Computed values

IrNi$_{2}$Cu(1 1 0) slab in Pmmm, d$_{slab}$ = 4.2 Å by DFT-PBE => density of states within about 0.2 eV of the Fermi level 1.788 states/eV per atom
RuZnB$_{4}$(1 1 0) slab in Pmm2, d$_{slab}$ = 4.9 Å by DFT-PBE => density of states within about 0.2 eV of the Fermi level 0.273 states/eV per atom